Calculated properties

Formula	Symmetry	Case	Functional	Remark	Result
AlMe3 adsorbed on AlN(0001), with NH2 on three in four of the top Al atoms and NH3 on the rest	-	non-dissociative adsorption, θ = 1.00 nm⁻²	rev-vdW-DF2//r²SCAN+rVV10	not checked against measurements; the slab has an unscreened polarization field; counts from the monomer, though the vapour can be largely dimers	ΔE_ads (negative means binding) -0.94 eV
α-Al2O3	R-3c	Ga on Al's site next to interstitial H, charge -1, atom: Ga with 1 H at 1.58 Å and 6 O at 1.95 to 2.22 Å, part of the defect	r²SCAN ΔSCF	such values missed their lab check, which had only other elements	Ga 2p XPS chemical shift vs. Ga on the Al site (q = 0) -0.87 eV; initial-state contribution to the Ga 2p core-level shift relative to substitutional Ga on the Al site in charge state 0 -0.62 eV; final-state relaxation contribution to the Ga 2p BE shift (reference: Ga on the Al sublattice at charge 0) -0.25 eV